Calculated properties

r2SCAN gives TiNi4Ir (F-43m) an atomic volume of 11.8 Å3/atom.
r2SCAN predicts that triclinic Ba₅Sr₄Ca₃ (P1̄) has a nearest-neighbour bond length d(Sr–Ca) of 4.07 Å and a nearest-neighbour bond length d(Ba–Ca) of 4.10 Å.
r2SCAN gives orthorhombic Ni₈Ge₂As (Immm) a nearest-neighbour bond length d(Ni–Ge) of 2.34 Å and a nearest-neighbour bond length d(Ni–As) of 2.45 Å.
r2SCAN gives tetragonal Cu₄Zn₅ (I4/mmm) an elastic tensor component C11 of 177 GPa, an elastic tensor component C12 of 80.2 GPa, an elastic tensor component C13 of 128 GPa, an elastic tensor component C33 of 134 GPa, an elastic tensor component C44 of 91.8 GPa and an elastic tensor component C66 of 43.3 GPa.
r2SCAN gives tetragonal BaAuIn₂Si (I4mm) a magnitude of the In quadrupole coupling constant of 166 MHz, a highest zero-field quadrupole resonance frequency of the In nuclei of 25.7 MHz, a Vzz(Si) of -1.38 ×10²¹ V/m² and a silicon electric field gradient (EFG) asymmetry parameter of 0.00.
r2SCAN gives Ti4InBiN2 (P-6m2) a 3d-projected electron count per Ti site in the occupied bands of 2.8, a titanium 3d band centre (filled states only, Fermi level at zero) of -2.43 eV, a 5s-projected electron count per In site in the occupied bands of 1.2, an indium 5s band centre (filled states only, Fermi level at zero) of -5.71 eV, a 5p-projected electron count per In site in the occupied bands of 2.3 and an indium 5p band centre (filled states only, Fermi level at zero) of -2.90 eV.
r2SCAN+rVV10 gives triclinic FeMo₂Te₄ (P1) a bulk modulus B of 41 GPa.
HSE06 gives orthorhombic AgBiSnS₄ (Imma) a calculated smallest direct gap of 1.36 eV, a calculated band-gap energy (incl. SOC) of 0.76 eV and a calculated minimum vertical band gap in the presence of SOC of 1.35 eV.
r2SCAN gives orthorhombic LiPaZrS₄ (Imma) a formation energy from the elements of -1.79 eV/atom.
r2SCAN predicts that monoclinic Cs₂Au₂Hg (C2/c) has a distance between nearest gold atoms of 2.87 Å, a nearest-neighbour bond length d(Au–Hg) of 2.97 Å and a nearest-neighbour bond length d(Cs–Au) of 3.53 Å.
r2SCAN+rVV10 predicts that orthorhombic SrAl₄Se₇ (Pmn2₁) has an elastic tensor component C44 of 11.7 GPa, an elastic tensor component C55 of 6.7 GPa and an elastic tensor component C66 of 5.8 GPa.
r2SCAN gives Sr3PtZn (P21/m) a reflectivity for light of wavelength 450 nm of 37 %, a reflectivity for light of wavelength 550 nm of 43 %, a reflectivity for light of wavelength 633 nm of 55 % and a reflectivity for light of wavelength 650 nm of 56 %.
r2SCAN predicts that tetragonal SrAu₂Ga₂ (P4/nmm) has an atomic volume of 21.4 Å3/atom.
r2SCAN predicts that hexagonal Hf₄C₂SbP (P6̄m2) has a ρλ along the worst axis of 105 ×10⁻¹⁶ Ω m².
r2SCAN+U gives InVF6 (R-3) a bulk-to-shear modulus ratio of 0.88, a longitudinal sound velocity of 3.84 km s⁻¹, a transverse sound velocity of 2.59 km s⁻¹, an average sound velocity of 2.82 km s⁻¹, a Debye temperature TD of 352 K and a lower limit of lattice thermal conductivity of 0.88 W/m-K.
r2SCAN predicts that monoclinic La₈In₂Bi (C2/m) has a ρλ along the worst axis of 33.0 ×10⁻¹⁶ Ω m².
r2SCAN predicts that tetragonal BaSr₂Au₂ (P4/mbm) has a ρλ along the worst axis of 39.7 ×10⁻¹⁶ Ω m².
r2SCAN+rVV10 predicts that monoclinic MgCl₂·12H₂O (P2₁/c) has an electron effective mass at 2° from the a axis of 0.53 mₑ, a conduction-band effective mass along b of 0.54 mₑ and an electron m* at 2° relative to the a–b plane normal of 0.55 mₑ.
r2SCAN+rVV10 predicts that orthorhombic Sr₂AlSnTe₅ (Cmc2₁) has a DOS at the Fermi level (SOC included) of 0.28 per eV per atom.
r2SCAN + spin-orbit coupling gives monoclinic Zn₃TeS₂ (Cc) a spin-orbit split-off energy of 0.40 eV, a magnitude of the valence-band spin splitting of 3 meV, a spin-splitting parameter α of the valence band of 0.14 eV Å and a conduction-band spin splitting Δc of 0.00 meV.
r2SCAN gives rhombohedral Ca₂Zn₁₂Ga₅ (R3̄m) a Vzz(Ca) of 0.29 ×10²¹ V/m², a calcium electric field gradient (EFG) asymmetry parameter of 0.00, a magnitude of the Ca quadrupole coupling constant of 0.289 MHz and a highest zero-field quadrupole resonance frequency of the Ca nuclei of 0.062 MHz.
r2SCAN predicts that tetragonal MnCoGa₂ (P4/mmm) has an optical dielectric constant (real part, 633 nm) of 4.0 and an imaginary dielectric function ε2(633 nm) of 16.
r2SCAN+rVV10 predicts that monoclinic Ba₂SnBiAs (P2₁/m) has an absorption cross section per particle volume (C_abs/V) for a small sphere immersed in water, 400 to 700 nm of 10 μm²/μm³ and an absorption cross section per particle volume (C_abs/V) for a small sphere immersed in water, 700 to 1350 nm of 2.6 μm²/μm³.
r2SCAN+U gives rhombohedral CrSnO₂ (R3̄m) a CIELAB lightness L* of 84, an a* coordinate in CIELAB color space of -1, a b* (CIELAB color) of 12 and a colour coordinate C* (CIELAB) of 12.